At the rev-vdW-DF2 level, rhombohedral PbSi4C2Ge3 (R3m, #160) (-2.4% biaxial strain in the (0001) plane) shows a lattice constant a of 3.228 Å, a lattice constant c of 56.22 Å, a density of 5.514 g/cm³, a mean distance to the nearest neighbour of 2.159 Å, a shortest distance from Pb to its first shell of neighbours of 2.569 Å and a longest distance from Pb to its first shell of neighbours of 2.569 Å.